Calculated properties

Calculations on single Pt atom on Se-deficient freestanding monolayer 1T-HfSe2, with a closest pair of Se atoms removed from the top and bottom surfaces with HSE06+rVV10 on r2SCAN+rVV10 geometries (remark: the same calculation in r2SCAN+rVV10 missed its lab check; may not be converged; the empty opening is metastable) yield an energy of the penetration transition state referenced to the adatom on the pristine sheet of -1.82 eV.